Computed values

Compound & Space group & System & Method & Remark & Result \\
\hline
RuAl6 & Cmcm & Fe at the Ru position, on 1 of 4 sublattice sites & DFT (PBEsol) & - & substitution energy E_sub 0.81 eV \\
MoBr3 & Pmmn & neutral Br vacancy (site 3 of 4), 32-atom cell, Br-rich & PET-OMat-S (machine-learned potential) & doubtful: it includes the strain energy of another functional's geometry & ΔEf 2.72 eV \\
infinite-layer CaCuO2 & - & neutral interstitial O, vs. pure elements, 32 atoms/cell & DFT (PBEsol) & - & ΔEf 0.90 eV \\
MgZr3Ti2 & P4/mmm & (110) surface, 6.4 Å film & r²SCAN+SOC & - & average DOS within approximately ±0.2 eV of the Fermi level 1.541 states/eV per atom \\
Np4As3P & Im-3m & - & MACE-MPA-0 (machine-learned potential) & - & bulk modulus K 99 GPa \\
Cs3GaF6 & R-3 & - & r²SCAN+SOC & - & effective mass of electrons 0.45 m₀ \\
La2Pt3HfGe4 & P-4m2 & Al at the Pt position (4-fold site), 8.33% Al doping & DFT (PBEsol) & - & average DOS within approximately ±0.4 eV of the Fermi level 0.397 states/eV per atom \\
TaIrSi & Pnma & neutral missing Ir atom, vs. pure elements, 24 atoms/cell & r²SCAN+D3(BJ)-ATM & doubtful: it includes the strain energy of another functional's geometry & ΔEf 3.06 eV \\
PtPd2Ag6 & C2/m & - & PET-OMat-S (machine-learned potential) & - & atomic volume 16.9 Å3/atom \\
Sc3Ru2In3 & P31m & neutral Sc-on-In antisite defect, calculated in a cell of 24 atoms & r2SCAN meta-GGA & - & average DOS within approximately ±0.4 eV of the Fermi level 0.641 states/eV per atom \\
NaAlSe2 (110) & I-42d & film thickness 7.0 Å & MVS & - & E_vac − E_CBM 2.14 eV \\
Ni2TeSe3 & - & neutral missing Ni atom (next to 4 Se and 2 Te) in a sheet, calculated in a cell of 36 atoms & HSE03 & - & work function 4.90 eV \\
TaGa2Al & I4/mmm & - & MS-B86bl & - & average DOS within approximately ±0.2 eV of the Fermi level 0.185 states/eV per atom; average Fermi velocity 3.519 10⁵ m/s \\
Al3PSb2 & Pm & neutral interstitial O, vs. pure elements, 48 atoms/cell & r2SCAN meta-GGA & - & ΔEf -2.69 eV \\
CaMgGa2Al & - & (100)-oriented film, thickness ~11 Å, In replacing the outermost Al atoms & HISS & - & work function 4.10 eV \\
Ag4Zn2Ga5 & C2/m & (001) surface, 18.9 Å film & r2SCAN meta-GGA & - & average DOS within approximately ±0.2 eV of the Fermi level 0.324 states/eV per atom \\
Y2Pt6Si (100) & C2/m & film thickness 9.3 Å & HSE06 hybrid DFT & - & work function 4.08 eV \\
Na5AgAs2S8 & Pm & - & DFT (PBEsol) & - & strong-absorption onset (α = 10 μm⁻¹) 2.366 eV; spectral reflectance at 589 nm 19.28 %; refractive index n (λ = 589 nm) 2.526; refractive index n (λ = 193 nm) 2.244; imaginary refractive index (193 nm) 1.409 \\
RbHg2InTe4 & I222 & (010) surface, 8.8 Å film & HSE06 hybrid DFT & - & E_vac − E_CBM 3.36 eV \\
HfGeO4 & P2_1/c & - & r²SCAN+rVV10 & doubtful: it includes the strain energy of another functional's geometry & heat of formation -2.87 eV per atom \\
Rb2Cu2HfTe4 & C222 & Se at the Te position, on 1 of 16 sublattice sites & HSE06 hybrid DFT & - & substitution energy E_sub -0.51 eV \\
Na2UO4 (100) & Pbam & film thickness 14.2 Å & HISS+SOC & - & E_vac − E_CBM 3.06 eV \\
AlB2-type BaGa2 (11-20) & - & film thickness 13.1 Å & DFT (PBEsol) & - & work function 3.19 eV \\
Y2S2Se & Immm & P at the S position, on 1 of 14 sublattice sites & DFT-LDA & - & calculated max. energy gap near EF 1.216 eV; calculated highest occupied to lowest unoccupied eigenvalue gap 0.000 eV \\
Ni6CuIn5 & P-6m2 & - & DFT-LDA & - & average DOS within approximately ±0.4 eV of the Fermi level 0.585 states/eV per atom \\
HfMoO5 & Pm & - & r2SCAN meta-GGA & doubtful & harmonic mean of the directional hole effective masses 2.788 m₀ \\
Ca2CdO3 & P-3m1 & F at the O position (next to 3 Ca and 3 Cd), on 1 of 12 sublattice sites & DFT (PBEsol) & - & spectral reflectance at 589 nm 13.13 %; refractive index n (λ = 589 nm) 2.135; imaginary refractive index (589 nm) 0.052; refractive index n (λ = 193 nm) 2.138; imaginary refractive index (193 nm) 0.972 \\
Ti2TaMo6 & C2/m & (010) surface, 6.6 Å film & DFT (PBEsol) & - & work function 4.81 eV \\
CsInF3 & R-3 & - & r2SCAN meta-GGA & - & calculated energy band gap 3.30 eV \\
TiRhSi & - & (100)-oriented film, thickness ~12 Å, Nb replacing the outermost Ti atoms & DFT (PBEsol) & - & total magnetic moment per atom 0.05 Bohr magnetons per atom \\
MgYSc2O & P4/mmm & neutral Sc interstitial, 30-atom cell & r2SCAN meta-GGA & - & average DOS within approximately ±0.4 eV of the Fermi level 0.757 states/eV per atom \\
Sn3AsTe2 & C2/m & - & DFT (PBEsol) & doubtful: it relaxed to a cell whose proportions differ from the given one's by over 8% & average DOS within approximately ±0.2 eV of the Fermi level 0.484 states/eV per atom \\